{"compound": "magnesium aluminate spinel", "space_group": "#227", "system": "Cu_Al defect", "method": "DD-RSH-CAM", "nearest-neighbour Cu–O distance, charge state -1 [angstrom]": 2.02, "off-center displacement of Cu (charge state -1) [angstrom]": 0.00, "nearest-neighbour Cu–O distance, charge state -2 [angstrom]": 2.18, "off-center displacement of Cu (charge state -2) [angstrom]": 0.04}
{"compound": "amorphous oxide with a metal composition of In:Ga:Zn = 1:2:1", "system": "O atom (bonded to 2 In and 1 Ga; 2.74 Å from the defect) at interstitial H (charge -1; as H on metal; nearest metals In at 1.8 Å, Ga at 2.2 Å, Ga at 2.7 Å, Zn at 3.1 Å and In at 3.1 Å)", "method": "LAK on r2SCAN geometries", "remark": "such values missed their lab check; a learned potential made the glass; usually not the lowest form at this charge; the sign means little, as η is near 1", "¹⁷O quadrupolar coupling constant C_Q [MHz]": -4.29}
{"compound": "amorphous form of Ga2O3", "system": "Ga atom (with a share of the trapped electrons; neighbours O at 1.88, 1.97 and 1.99 Å; nearest metal Ga at 2.67 Å; 1.55 Å from the defect) at an O vacancy (charge 0; the missing O was bonded to 3 Ga; nearest metals Ga at 1.5 Å, Ga at 1.6 Å, Ga at 2.2 Å, Ga at 3.4 Å and Ga at 3.5 Å)", "method": "r2SCAN meta-GGA", "remark": "a learned potential made the glass", "defect-induced increase in the s-electron population of the atom's sphere": 0.14}
{"compound": "coincidence interface of Cu(111) with β-Si3N4(0001)", "system": "matched at 9:1 surface cells, rotated by 0°, Si3N4 strained by -0.3% and -0.3%", "method": "r2SCAN+rVV10", "remark": "not checked against measurements; an idealized interface", "work of cleaving inside the Cu, leaving its interfacial layer attached [J/m2]": 3.20}